Computed values

| compound | symmetry | case | functional | remark | electron affinity (EA) [eV] |
|---|---|---|---|---|---|
| Bi2S2Se | Immm | (010) slab, 5.5 Å film | HSE06 | - | 3.83 |
| NaAcTe2 | R-3m | (11-20) slab, 9.4 Å film | r2SCAN | - | 2.56 |
| iron(II) niobate | C2/m | (010) slab, 5.6 Å film | r2SCAN | - | 3.13 |
| yttrium niobate | P2/c | (010) slab, 10.8 Å film | r2SCAN | - | 3.74 |
| Si2CGe | Fmm2 | (110) slab, 6.5 Å film | TASK | - | 4.48 |
| Cu2SnS3 | Fdd2 | (010) surface, 17.1 Å film | HSE06 | - | 4.73 |
| SnZnTe2 | - | 2D sheet | HISS | doubtful | 4.59 |
| gadolinium scandate | P21/m | (010) slab, 7.7 Å film | r2SCAN | - | 1.24 |